Relaxed structures from a DFT study of these cases:
- an O vacancy with added H near the interface of monoclinic HfO2(001) on amorphous SiO2
- an O vacancy near the interface of monoclinic HfO2(001) on amorphous SiO2

They can include metastable forms and reference structures, such as a clean host or a free molecule. Learned potentials proposed many of the starting structures, and made any amorphous part.

A periodic cell (HHf50O177Si39, charge +1), relaxed in r2SCAN:
267
Lattice="11.4649 0 0 0.1224 11.5557 0 0 0 26.6217" pbc="T T T"
O 0.524 4.083 0.049
O 10.492 1.833 0.096
O 2.889 8.649 0.114
O 7.935 8.836 0.108
O 3.449 11.325 0.095
O 1.184 6.733 0.224
O 6.142 4.168 0.3
O 2.782 2.299 0.516
O 9.635 5.305 0.521
O 0.591 9.312 0.528
O 7.454 0.246 0.631
Hf 5.681 11.401 0.669
O 5.462 7.004 0.767
Hf 3.55 6.779 0.948
Hf 9.994 9.019 0.972
Hf 0.78 2.238 1.21
Hf 7.753 4.498 1.232
Hf 9.126 0.792 1.397
Hf 4.72 3.195 1.384
Hf 0.125 5.585 1.576
Hf 2.407 10.106 1.558
Hf 6.821 7.999 1.675
O 1.19 0.32 1.783
O 8.297 2.69 1.803
O 3.599 4.899 1.755
O 5.837 9.731 1.889
O 10.628 7.36 2.008
O 5.47 1.453 2.375
O 10.129 10.696 2.409
O 0.907 3.777 2.538
O 7.745 6.172 2.46
O 3.286 8.355 2.587
O 10.809 1.754 2.732
O 8.61 8.679 2.728
O 6.288 4.032 2.817
O 1.661 6.277 2.832
O 3.848 10.969 2.797
O 3.535 2.854 3.239
O 10.319 5.121 3.229
O 8.144 0.566 3.294
O 1.238 9.74 3.278
O 5.894 7.592 3.508
Hf 0.203 0.005 3.648
Hf 7.13 2.296 3.672
Hf 2.614 4.625 3.69
Hf 9.492 6.976 3.704
Hf 4.831 9.351 3.752
Hf 3.97 1.058 4.029
Hf 10.854 3.357 4.136
Hf 1.768 7.938 4.128
Hf 8.664 10.31 4.096
Hf 6.313 5.694 4.159
O 1.932 0.776 4.424
O 8.845 3.052 4.493
O 4.314 5.412 4.47
O 6.651 10.045 4.457
O 11.221 7.565 4.579
O 5.861 1.314 5.047
O 1.3 3.638 5.092
O 8.211 5.935 5.109
O 10.545 10.551 5.068
O 3.644 8.247 5.179
O 11.135 1.47 5.327
O 6.58 3.777 5.373
O 2.057 6.086 5.417
O 8.944 8.396 5.382
O 4.367 10.72 5.37
O 3.588 2.042 5.914
O 1.36 9.001 5.926
O 8.274 11.297 5.945
O 10.489 4.394 5.951
O 5.957 6.582 6.068
Hf 1.583 1.737 6.27
Hf 8.468 4.064 6.315
Hf 10.847 8.641 6.341
Hf 6.277 10.963 6.293
Hf 3.927 6.367 6.366
Hf 9.896 0.426 6.71
Hf 5.311 2.74 6.707
Hf 0.761 5.075 6.76
Hf 7.697 7.366 6.777
Hf 3.102 9.656 6.756
O 8.956 2.24 7.118
O 4.331 4.511 7.112
O 6.696 9.131 7.1
O 2.167 11.467 7.101
O 11.328 6.882 7.242
O 6.199 1.044 7.676
O 1.635 3.369 7.692
O 8.569 5.669 7.749
O 10.892 10.291 7.689
O 4.009 7.96 7.791
O 0.093 1.296 7.912
O 7.003 3.634 7.956
O 2.441 5.937 8.034
O 4.778 10.517 7.971
O 9.36 8.217 8.053
O 1.983 9.285 8.519
O 8.848 0.107 8.557
O 4.258 2.407 8.581
O 11.136 4.734 8.603
O 6.68 7.072 8.69
Hf 7.881 1.883 8.883
Hf 3.307 4.216 8.928
Hf 1.067 11.112 8.889
Hf 5.679 8.827 8.957
Hf 10.247 6.545 9.052
Hf 4.715 0.567 9.31
Hf 0.092 2.889 9.306
Hf 7.108 5.217 9.361
Hf 2.5 7.557 9.437
Hf 9.432 9.86 9.398
O 7.421 9.586 9.707
O 2.717 0.126 9.779
O 9.577 2.498 9.834
O 5.093 4.952 9.753
O 0.547 7.079 9.958
O 6.6 0.843 10.275
O 1.969 3.167 10.253
O 8.962 5.403 10.348
O 11.335 10.068 10.287
O 4.426 7.764 10.421
O 0.375 1.053 10.464
O 7.256 3.343 10.51
O 2.847 5.571 10.623
O 5.143 10.201 10.598
O 9.69 7.935 10.777
O 4.311 1.51 11.13
O 2.157 8.87 11.134
O 11.212 3.857 11.229
O 9.067 10.875 11.212
Hf 2.269 1.359 11.367
Hf 9.165 3.722 11.495
O 6.751 6.132 11.472
Hf 4.771 5.879 11.555
Hf 7.117 10.479 11.564
Hf 6.128 2.184 11.832
Hf 0.127 8.21 11.761
Hf 1.483 4.613 11.973
Hf 3.873 9.278 11.979
Hf 10.963 11.412 11.994
O 5.071 3.941 12.411
Hf 8.381 7.078 12.395
O 7.349 8.769 12.414
O 1.396 0.127 12.626
O 1.541 6.808 12.581
O 2.53 2.959 12.754
O 7.133 0.552 12.906
O 7.816 2.875 12.926
O 11.098 9.72 12.893
O 4.123 7.507 12.96
O 9.772 1.246 13.086
O 9.293 4.967 13.052
O 4.861 10.747 13.128
O 10.494 7.043 13.171
O 3.303 5.233 13.305
H 1.901 10.452 13.4
Si 3.927 3.397 13.511
O 4.83 1.872 13.574
O 0.434 4.748 13.622
Si 2.789 6.757 13.609
Si 8.285 1.489 13.662
O 2.324 9.551 13.714
Si 10.548 5.551 13.923
Si 4.672 0.356 14.258
O 8.034 6.921 14.345
O 3.228 0.396 14.963
O 3.762 3.541 15.082
O 2.459 7.377 15.057
Si 1.932 8.923 15.212
O 7.999 1.563 15.252
O 5.774 0.266 15.432
O 10.406 11.252 15.448
O 10.358 5.345 15.511
O 9.167 8.931 15.549
O 0.367 8.964 15.536
Si 11.141 1.064 15.848
Si 8.229 7.615 15.778
Si 10.476 9.73 16.026
Si 6.685 1.365 16.215
O 2.755 9.769 16.313
Si 2.715 11.396 16.343
O 1.069 0.34 16.353
O 5.913 2.789 16.399
O 6.778 7.964 16.37
Si 4.534 3.648 16.483
O 4.723 5.234 16.714
O 8.888 6.735 16.99
Si 10.181 5.776 17.06
O 11.506 6.597 17.514
O 3.401 0.413 17.61
O 3.513 3.076 17.582
O 4.547 7.756 17.604
O 10.48 9.837 17.634
O 7.063 0.798 17.674
Si 6.06 8.344 17.755
Si 4.142 6.207 17.884
O 6.263 9.926 17.883
O 2.554 6.082 18.049
O 9.998 4.589 18.178
Si 3.121 1.784 18.449
Si 1.118 6.385 18.707
Si 7.016 11.093 18.7
O 1.557 1.838 18.8
O 6.632 7.68 19.136
Si 10.128 10.505 19.058
O 10.821 0.348 19.203
O 4.906 5.693 19.214
O 8.519 10.714 19.205
O 0.631 5.14 19.624
O 1.188 7.718 19.596
O 4.082 1.783 19.724
Si 10.688 4.333 19.657
Si 0.371 1.449 19.83
O 6.007 11.376 19.929
O 10.951 2.783 20.011
Si 6.104 6.425 20.013
O 10.709 9.486 20.173
O 7.34 5.434 20.284
O 1.854 10.058 20.474
Si 0.71 8.898 20.561
Si 4.859 0.783 20.722
O 9.777 4.881 20.88
O 1.104 0.917 21.194
O 3.663 0.006 21.536
Si 8.31 5.024 21.515
O 5.446 6.812 21.454
O 5.863 1.679 21.598
Si 2.192 11.204 21.584
O 5.22 4.178 21.981
O 7.757 3.606 22.138
O 0.615 8.407 22.103
Si 6.264 3.007 22.397
Si 5.028 5.691 22.546
O 8.282 6.208 22.649
O 1.728 10.59 23.036
O 3.54 5.819 23.102
Si 0.772 9.307 23.434
O 6 5.829 23.835
O 6.094 2.524 23.945
Si 7.391 6.605 23.963
O 10.793 9.784 23.966
O 7.109 8.167 24.244
O 10.144 0.682 24.32
O 11.23 2.983 24.409
O 1.712 4.672 24.367
O 8.29 10.403 24.498
O 3.552 1.436 24.591
Si 3.22 5.178 24.562
O 1.363 8.392 24.623
O 10.716 5.507 24.752
Si 9.821 10.749 24.8
Si 4.823 2.445 24.916
O 4.137 3.896 24.963
Si 0.329 4.356 25.057
Si 11.094 1.606 25.195
O 8.148 6.025 25.282
Si 7.276 9.407 25.285
O 1.133 1.076 25.669
O 3.45 6.236 25.706
O 5.945 10.198 25.711
Si 9.683 6.216 25.765
Si 2.768 1.097 25.973
O 10.142 7.724 26.01
Si 1.39 8.217 26.215
O 5.223 1.828 26.386
O 9.978 10.763 26.424

A periodic cell (HHf50O177Si39, charge +1), relaxed in r2SCAN:
267
Lattice="11.4649 0 0 0.1224 11.5557 0 0 0 26.6217" pbc="T T T"
O 10.487 1.835 0.099
O 0.522 4.084 0.05
O 2.886 8.648 0.12
O 7.931 8.834 0.112
O 3.445 11.326 0.097
O 1.18 6.733 0.227
O 6.139 4.167 0.303
O 2.779 2.3 0.516
O 9.628 5.305 0.52
O 0.587 9.311 0.531
O 7.452 0.245 0.632
Hf 5.678 11.4 0.669
O 5.456 7.004 0.77
Hf 3.544 6.778 0.952
Hf 9.989 9.018 0.977
Hf 0.775 2.237 1.212
Hf 7.749 4.496 1.237
Hf 9.122 0.792 1.401
Hf 4.715 3.193 1.385
Hf 0.117 5.585 1.578
Hf 2.401 10.105 1.563
Hf 6.814 7.999 1.679
O 1.185 0.32 1.787
O 8.291 2.687 1.807
O 3.593 4.896 1.757
O 5.83 9.732 1.893
O 10.62 7.358 2.012
O 5.463 1.45 2.375
O 10.121 10.694 2.414
O 0.897 3.776 2.538
O 7.737 6.171 2.463
O 3.278 8.353 2.592
O 10.801 1.751 2.731
O 8.602 8.678 2.734
O 6.281 4.029 2.82
O 1.653 6.276 2.832
O 3.839 10.966 2.805
O 3.525 2.85 3.238
O 10.308 5.119 3.228
O 8.136 0.563 3.299
O 1.226 9.737 3.277
O 5.885 7.589 3.511
Hf 0.191 0.002 3.651
Hf 7.119 2.292 3.677
Hf 2.605 4.622 3.689
Hf 9.482 6.973 3.71
Hf 4.822 9.348 3.758
Hf 3.96 1.055 4.034
Hf 10.842 3.354 4.137
Hf 1.756 7.938 4.13
Hf 8.652 10.308 4.104
Hf 6.306 5.691 4.163
O 1.921 0.768 4.429
O 8.833 3.049 4.496
O 4.305 5.408 4.471
O 6.641 10.039 4.466
O 11.21 7.561 4.585
O 5.849 1.309 5.05
O 1.289 3.635 5.09
O 8.2 5.932 5.113
O 10.533 10.549 5.077
O 3.633 8.242 5.182
O 11.12 1.466 5.322
O 6.568 3.771 5.377
O 2.046 6.083 5.413
O 8.932 8.394 5.391
O 4.358 10.715 5.378
O 3.576 2.037 5.916
O 10.477 4.392 5.95
O 1.347 9.005 5.922
O 8.261 11.293 5.954
O 5.945 6.58 6.073
Hf 1.569 1.734 6.269
Hf 8.455 4.059 6.317
Hf 10.834 8.643 6.347
Hf 6.264 10.956 6.307
Hf 3.917 6.357 6.365
Hf 9.883 0.425 6.718
Hf 5.3 2.727 6.713
Hf 0.751 5.077 6.754
Hf 7.678 7.371 6.788
Hf 3.092 9.648 6.759
O 8.942 2.235 7.124
O 4.32 4.5 7.109
O 6.683 9.132 7.121
O 2.163 11.464 7.113
O 11.315 6.884 7.246
O 6.184 1.034 7.684
O 1.617 3.371 7.686
O 10.875 10.287 7.708
O 8.56 5.669 7.753
O 3.999 7.952 7.794
O 0.084 1.296 7.893
O 6.992 3.63 7.958
O 2.432 5.926 8.024
O 4.756 10.505 7.987
O 9.341 8.221 8.066
O 1.958 9.266 8.506
O 8.837 0.105 8.573
O 4.239 2.389 8.588
O 11.115 4.737 8.591
O 6.674 7.072 8.703
Hf 7.857 1.879 8.891
Hf 3.301 4.203 8.925
Hf 1.053 11.094 8.877
Hf 10.215 6.539 9.04
Hf 5.658 8.825 8.992
Hf 4.683 0.544 9.337
Hf 0.065 2.899 9.285
Hf 7.1 5.212 9.366
Hf 2.525 7.545 9.422
Hf 9.4 9.864 9.434
O 5.09 4.938 9.742
O 7.398 9.584 9.742
O 2.679 0.105 9.813
O 9.558 2.503 9.835
O 0.539 7.048 9.962
O 1.943 3.154 10.241
O 6.571 0.839 10.28
O 11.321 10.065 10.342
O 0.321 1.046 10.402
O 8.958 5.394 10.352
O 4.409 7.74 10.417
O 7.252 3.333 10.512
O 2.841 5.55 10.609
O 5.108 10.189 10.622
O 9.698 7.929 10.774
O 4.279 1.499 11.149
O 2.136 8.843 11.088
O 11.203 3.843 11.226
O 9.037 10.88 11.241
Hf 2.221 1.382 11.368
Hf 9.155 3.712 11.516
O 6.752 6.133 11.475
Hf 4.766 5.876 11.55
Hf 7.056 10.482 11.604
Hf 0.177 8.168 11.676
Hf 6.096 2.193 11.827
Hf 10.82 0.005 11.939
Hf 1.479 4.608 11.969
Hf 3.8 9.265 12.085
O 5.056 3.947 12.403
Hf 8.387 7.08 12.391
O 7.369 8.773 12.432
O 1.559 6.794 12.56
O 1.194 0.366 12.672
O 2.526 2.967 12.746
O 7.138 0.598 12.902
O 11.056 9.751 12.895
O 9.729 1.396 12.998
O 7.743 2.954 12.958
O 9.308 5.002 13.046
O 4.157 7.447 12.963
O 4.951 10.75 13.114
O 10.536 7.079 13.156
O 3.284 5.213 13.307
Si 3.913 3.416 13.512
O 4.83 1.884 13.578
O 0.433 4.754 13.616
Si 2.792 6.749 13.624
Si 8.253 1.567 13.653
O 2.461 9.349 13.659
H 11.387 9.636 13.806
Si 10.566 5.584 13.917
Si 4.703 0.358 14.244
O 8.091 6.951 14.356
O 3.25 0.35 14.922
O 3.758 3.532 15.088
O 2.427 7.275 15.108
Si 2.016 8.881 15.136
O 8.022 1.588 15.252
O 5.798 0.283 15.429
O 0.396 9.044 15.37
O 10.42 11.253 15.399
O 10.389 5.394 15.509
O 9.226 8.929 15.625
Si 11.206 1.069 15.723
Si 8.261 7.619 15.803
Si 10.533 9.757 16.048
Si 6.703 1.379 16.215
O 1.084 0.331 16.319
O 2.752 9.738 16.292
Si 2.725 11.365 16.298
O 5.928 2.8 16.401
O 6.806 7.981 16.372
Si 4.539 3.644 16.482
O 4.729 5.23 16.711
O 8.889 6.717 17.015
Si 10.205 5.788 17.067
O 11.51 6.639 17.531
O 3.41 0.391 17.564
O 3.528 3.061 17.585
O 4.561 7.758 17.583
O 10.636 9.884 17.64
O 7.085 0.805 17.671
Si 6.068 8.353 17.75
Si 4.15 6.211 17.872
O 6.261 9.938 17.873
O 2.562 6.086 18.041
O 10.045 4.585 18.171
Si 3.142 1.748 18.425
Si 1.138 6.411 18.71
Si 7.046 11.088 18.684
O 1.582 1.805 18.796
O 6.631 7.697 19.137
Si 10.18 10.516 19.062
O 8.563 10.682 19.135
O 4.912 5.705 19.207
O 10.829 0.37 19.264
O 0.646 5.178 19.64
O 1.237 7.743 19.597
O 4.116 1.727 19.69
Si 10.717 4.348 19.663
Si 0.41 1.461 19.855
O 6.074 11.362 19.946
O 11.01 2.807 20.029
Si 6.106 6.436 20.01
O 10.734 9.479 20.173
O 7.343 5.447 20.28
O 1.873 10.082 20.482
Si 0.742 8.91 20.567
Si 4.898 0.764 20.715
O 9.779 4.885 20.87
O 1.154 0.941 21.217
Si 8.314 5.034 21.509
O 5.443 6.817 21.451
O 3.829 11.552 21.545
O 5.883 1.69 21.581
Si 2.229 11.215 21.6
O 5.218 4.182 21.974
O 7.758 3.62 22.138
O 0.642 8.418 22.107
Si 6.267 3.015 22.392
Si 5.027 5.694 22.542
O 8.287 6.219 22.644
O 1.757 10.596 23.048
O 3.541 5.822 23.103
Si 0.791 9.317 23.44
O 6.004 5.827 23.827
O 6.087 2.522 23.936
Si 7.393 6.608 23.958
O 10.811 9.796 23.966
O 7.104 8.166 24.245
O 10.138 0.685 24.324
O 11.228 2.985 24.411
O 1.711 4.672 24.366
O 8.298 10.393 24.497
O 3.547 1.436 24.592
Si 3.219 5.179 24.563
O 1.369 8.393 24.628
O 10.717 5.51 24.754
Si 9.826 10.749 24.802
Si 4.821 2.445 24.913
O 4.137 3.896 24.961
Si 0.329 4.358 25.059
Si 11.089 1.609 25.198
O 8.148 6.025 25.276
Si 7.277 9.406 25.287
O 1.128 1.077 25.671
O 3.447 6.235 25.709
O 5.947 10.2 25.709
Si 9.68 6.218 25.765
Si 2.764 1.097 25.974
O 10.138 7.726 26.011
Si 1.388 8.217 26.22
O 5.221 1.828 26.383
O 9.978 10.762 26.426

A periodic cell (HHf50O177Si39, charge +1), relaxed in r2SCAN:
267
Lattice="11.4649 0 0 0.1224 11.5557 0 0 0 26.6217" pbc="T T T"
O 0.527 4.08 0.041
O 10.493 1.831 0.086
O 2.889 8.644 0.111
O 7.934 8.835 0.106
O 3.453 11.321 0.096
O 1.182 6.73 0.217
O 6.134 4.165 0.299
O 2.784 2.294 0.515
O 9.638 5.298 0.522
O 0.591 9.309 0.52
O 7.455 0.242 0.626
Hf 5.682 11.397 0.665
O 5.456 6.998 0.773
Hf 3.543 6.773 0.95
Hf 9.995 9.016 0.967
Hf 0.78 2.234 1.202
Hf 7.749 4.494 1.226
Hf 9.127 0.791 1.389
Hf 4.718 3.189 1.386
Hf 0.124 5.582 1.569
Hf 2.408 10.101 1.555
Hf 6.818 7.996 1.67
O 1.191 0.316 1.778
O 8.293 2.685 1.793
O 3.594 4.889 1.752
O 5.832 9.727 1.887
O 10.628 7.357 2.004
O 5.469 1.445 2.377
O 10.128 10.693 2.402
O 0.906 3.773 2.531
O 7.743 6.168 2.454
O 3.286 8.352 2.583
O 10.806 1.75 2.719
O 8.609 8.675 2.723
O 6.288 4.026 2.816
O 1.664 6.276 2.82
O 3.844 10.963 2.807
O 3.538 2.849 3.249
O 10.32 5.119 3.224
O 8.145 0.564 3.289
O 1.234 9.734 3.27
O 5.897 7.588 3.51
Hf 0.2 0.001 3.639
Hf 7.125 2.288 3.669
Hf 2.61 4.62 3.685
Hf 9.488 6.97 3.698
Hf 4.829 9.345 3.754
Hf 3.97 1.05 4.037
Hf 10.848 3.351 4.127
Hf 1.765 7.934 4.121
Hf 8.661 10.305 4.088
Hf 6.312 5.689 4.155
O 1.931 0.769 4.422
O 8.838 3.054 4.481
O 4.312 5.409 4.462
O 6.647 10.043 4.453
O 11.218 7.557 4.575
O 5.86 1.308 5.05
O 1.297 3.629 5.085
O 8.207 5.929 5.103
O 10.541 10.545 5.06
O 3.64 8.236 5.173
O 11.127 1.464 5.306
O 6.571 3.764 5.376
O 2.053 6.077 5.403
O 8.938 8.391 5.378
O 4.37 10.709 5.383
O 3.591 2.02 5.939
O 10.483 4.387 5.941
O 1.357 8.999 5.915
O 8.269 11.286 5.939
O 5.954 6.565 6.071
Hf 1.577 1.73 6.262
Hf 8.463 4.06 6.308
Hf 10.843 8.634 6.333
Hf 6.279 10.951 6.298
Hf 3.924 6.354 6.357
Hf 9.892 0.423 6.695
Hf 5.316 2.727 6.717
Hf 0.756 5.068 6.749
Hf 7.687 7.368 6.776
Hf 3.095 9.643 6.754
O 8.942 2.231 7.1
O 4.317 4.485 7.101
O 6.671 9.12 7.101
O 2.172 11.463 7.1
O 11.332 6.88 7.239
O 6.184 1.026 7.68
O 1.634 3.362 7.683
O 8.559 5.665 7.744
O 10.888 10.288 7.68
O 4.007 7.95 7.779
O 0.086 1.297 7.877
O 7 3.624 7.957
O 2.434 5.926 8.011
O 9.361 8.212 8.043
O 4.767 10.499 8.013
O 8.843 0.104 8.541
O 1.972 9.276 8.503
O 11.124 4.727 8.583
O 4.278 2.398 8.672
O 6.684 7.079 8.694
Hf 7.875 1.874 8.874
Hf 3.304 4.215 8.923
Hf 1.064 11.113 8.877
Hf 10.244 6.539 9.049
Hf 5.662 8.814 8.988
Hf 4.703 0.528 9.337
Hf 0.077 2.885 9.282
Hf 7.117 5.219 9.354
Hf 2.484 7.54 9.407
Hf 9.457 9.858 9.381
O 5.098 4.97 9.712
O 7.423 9.589 9.681
O 2.703 0.127 9.797
O 9.563 2.508 9.813
O 0.538 7.037 9.965
O 1.952 3.185 10.237
O 6.587 0.87 10.277
O 8.972 5.392 10.348
O 11.346 10.063 10.28
O 0.351 1.045 10.4
O 4.386 7.76 10.397
O 7.254 3.356 10.517
O 2.847 5.569 10.602
O 5.145 10.192 10.697
O 9.686 7.939 10.769
O 2.113 8.838 11.083
O 11.207 3.843 11.219
O 9.088 10.895 11.174
O 4.32 1.302 11.294
Hf 2.21 1.401 11.36
Hf 9.171 3.711 11.5
Hf 4.772 5.902 11.515
O 6.756 6.154 11.451
Hf 7.182 10.476 11.521
Hf 6.135 2.231 11.838
Hf 0.123 8.206 11.764
Hf 1.467 4.639 11.957
Hf 3.734 9.235 12.045
Hf 11.001 11.43 12.018
H 4.502 0.138 12.286
O 5.051 3.961 12.354
Hf 8.379 7.085 12.403
O 7.385 8.797 12.441
O 1.556 6.805 12.596
O 1.285 0.355 12.667
O 2.543 3.002 12.727
O 7.09 0.543 12.897
O 7.782 2.872 12.943
O 4.169 7.455 12.938
O 11.107 9.715 12.88
O 9.73 1.259 13.046
O 9.286 4.947 13.06
O 4.663 11.05 13.085
O 10.485 7.027 13.163
O 3.306 5.236 13.287
Si 3.9 3.52 13.511
O 4.837 1.999 13.649
O 0.428 4.74 13.611
Si 2.807 6.772 13.632
Si 8.255 1.469 13.652
O 2.525 9.342 13.678
Si 10.544 5.538 13.925
Si 4.571 0.561 14.389
O 8.024 6.908 14.35
O 3.147 0.542 15.086
O 3.75 3.635 15.094
O 2.497 7.281 15.126
O 7.987 1.522 15.247
Si 2.034 8.882 15.153
O 10.439 11.209 15.361
O 5.726 0.282 15.458
O 10.362 5.335 15.513
O 9.252 8.866 15.53
O 0.459 8.958 15.493
Si 11.193 1.009 15.755
Si 8.256 7.601 15.783
Si 10.556 9.697 15.977
Si 6.685 1.37 16.229
O 2.822 9.768 16.267
O 5.914 2.795 16.379
O 6.821 8.007 16.38
Si 2.672 11.372 16.418
O 1.011 0.255 16.479
Si 4.537 3.66 16.491
O 4.769 5.228 16.774
O 8.879 6.699 16.998
Si 10.185 5.756 17.066
O 11.504 6.586 17.522
O 3.526 3.034 17.566
O 4.569 7.758 17.599
O 10.524 9.851 17.587
O 3.367 0.363 17.693
O 7.06 0.809 17.683
Si 6.076 8.356 17.759
Si 4.152 6.217 17.907
O 6.248 9.943 17.895
O 2.564 6.072 18.05
O 10.008 4.566 18.181
Si 3.125 1.774 18.476
Si 1.125 6.372 18.706
Si 7.03 11.095 18.706
O 1.565 1.875 18.831
Si 10.156 10.5 19.015
O 6.644 7.696 19.144
O 10.834 0.347 19.198
O 8.543 10.701 19.162
O 4.892 5.732 19.261
O 0.639 5.127 19.625
O 1.206 7.704 19.596
O 4.106 1.793 19.737
Si 10.694 4.323 19.665
Si 0.374 1.448 19.84
O 6.043 11.388 19.95
O 10.944 2.774 20.034
Si 6.115 6.45 20.034
O 10.724 9.472 20.131
O 7.346 5.448 20.292
Si 0.718 8.89 20.548
O 1.864 10.048 20.469
Si 4.874 0.784 20.733
O 9.782 4.887 20.881
O 1.108 0.903 21.198
Si 8.316 5.028 21.519
O 5.475 6.834 21.485
O 3.796 11.553 21.53
O 5.864 1.679 21.625
Si 2.201 11.193 21.581
O 5.231 4.189 21.982
O 7.764 3.607 22.137
O 0.606 8.407 22.092
Si 6.27 3.016 22.406
Si 5.038 5.699 22.555
O 8.287 6.202 22.664
O 1.74 10.578 23.033
O 3.546 5.825 23.101
Si 0.774 9.301 23.427
O 6.001 5.821 23.852
O 6.102 2.544 23.958
Si 7.392 6.6 23.973
O 10.798 9.781 23.963
O 7.11 8.162 24.246
O 10.148 0.678 24.313
O 11.244 2.977 24.399
O 1.705 4.693 24.356
O 8.293 10.4 24.493
O 3.56 1.43 24.591
Si 3.217 5.182 24.559
O 1.362 8.382 24.615
O 10.704 5.496 24.748
Si 9.824 10.747 24.794
Si 4.824 2.449 24.919
O 4.122 3.892 24.961
Si 0.329 4.355 25.05
Si 11.1 1.602 25.186
O 8.141 6.022 25.297
Si 7.278 9.406 25.282
O 1.137 1.07 25.665
O 3.452 6.235 25.707
O 5.946 10.196 25.706
Si 9.681 6.21 25.767
Si 2.772 1.092 25.971
O 10.141 7.718 26.006
Si 1.391 8.213 26.208
O 5.223 1.827 26.388
O 9.979 10.761 26.418
